Formula	Space group	Functional	Result
In3AsSe2I2	Imm2	r²SCAN+rVV10, averaged at 300 K	mean hole effective mass mh* 0.97 m₀
HgZn3Se4	Pmm2	r²SCAN+rVV10, averaged at 300 K	mean hole effective mass mh* 0.57 m₀
MgO	Fm-3m	r²SCAN, averaged at 300 K	mean hole effective mass mh* 2.25 m₀
Sr2Pb	Pnma	r²SCAN+rVV10, averaged at 300 K	mean hole effective mass mh* 0.26 m₀
RbZn4P3	P4/mmm	a calculation of effective masses (r²SCAN on HSE06's structure, without spin-orbit coupling)	mean hole effective mass mh* 0.77 m₀; electron DOS mass 0.62 m₀; m*e along the lightest axis 0.17 m₀; effective electron mass mn* in the direction of largest mass 38.75 m₀; vertical energy gap from the conduction band edge to the next band up 1.27 eV; hole DOS mass 2.73 m₀
LuOI	P4/nmm	r²SCAN, averaged at 300 K	mean hole effective mass mh* 0.67 m₀
scheelite-type LaAsO4	-	a calculation of effective masses (r²SCAN on HSE06's structure, without spin-orbit coupling)	mean hole effective mass mh* 6.39 m₀; electron DOS mass 1.42 m₀; m*e along the lightest axis 1.24 m₀; effective electron mass mn* in the direction of largest mass 1.61 m₀; vertical energy gap from the conduction band edge to the next band up 0.63 eV; hole DOS mass 11.87 m₀
RbCaI3	Pnma	r²SCAN+rVV10, averaged at 300 K	mean hole effective mass mh* 1.42 m₀
Zr2Ni2InSb	P-4m2	r²SCAN+rVV10, averaged at 300 K	mean hole effective mass mh* 0.25 m₀
RbPb2Nb3O10	Pc	r²SCAN, averaged at 300 K	mean hole effective mass mh* 0.90 m₀
KLaSiS4	P21	r²SCAN+rVV10, averaged at 300 K	mean hole effective mass mh* 0.90 m₀
TlInBr2	Pmma	r²SCAN, averaged at 300 K	mean hole effective mass mh* 0.38 m₀
HgCdGeSe4	I-4	r²SCAN+rVV10, averaged at 300 K	mean hole effective mass mh* 0.69 m₀
AgHF2	P4/mmm	r²SCAN+D4, averaged at 300 K	mean hole effective mass mh* 2.69 m₀
MgMnI6	R3	r²SCAN+rVV10, averaged at 300 K	mean hole effective mass mh* 1.18 m₀
Nowotny–Juza LiZnN	-	r²SCAN, without spin-orbit coupling, averaged at 300 K	mean hole effective mass mh* 0.87 m₀
KInTe2	I4/mcm	r²SCAN+rVV10, averaged at 300 K	mean hole effective mass mh* 0.69 m₀
InSnSbO6	Cm	a calculation of effective masses (r²SCAN on HSE06's structure, without spin-orbit coupling)	mean hole effective mass mh* 4.87 m₀; electron DOS mass 0.27 m₀; m*e along the lightest axis 0.24 m₀; effective electron mass mn* in the direction of largest mass 0.32 m₀; vertical energy gap from the conduction band edge to the next band up 3.39 eV; hole DOS mass 10.49 m₀
pseudowollastonite-type BaGeO3	-	r²SCAN, averaged at 300 K	mean hole effective mass mh* 13.40 m₀
BaIn2Te4	I-4	r²SCAN+rVV10, averaged at 300 K	mean hole effective mass mh* 0.97 m₀
SbAsTe3	P-3m1	r²SCAN, averaged at 300 K	mean hole effective mass mh* 0.36 m₀
LiPbSeBr	P4/nmm	r²SCAN, averaged at 300 K	mean hole effective mass mh* 0.22 m₀
AuReO4	C2/c	r²SCAN, averaged at 300 K	mean hole effective mass mh* 2.98 m₀
BaHf(BO3)2	R-3	r²SCAN, averaged at 300 K	mean hole effective mass mh* 3.40 m₀